Computed values

ZrSiO4 (space group I41/amd), Ru on Zr's site, with the pure elements as reservoirs | HSE06 (remark: a hybrid suits this metal reservoir poorly; not checked against measurements) | formation energy at the VBM for charge state -2 17.82 eV | formation energy at the VBM for charge state -4 29.94 eV
trigonal Te (space group No. 152), Au in an interstitial position (Au_i), with the chemical potential of gold at 0 eV with respect to the elemental reference phase | r2SCAN+rVV10 with HSE06 band edges + a hydrogenic model with r2SCAN's band mass (remark: an unsure finite-size correction; a lower state may be missing; not checked against measurements) | formation energy at the VBM for charge state 0 1.35 eV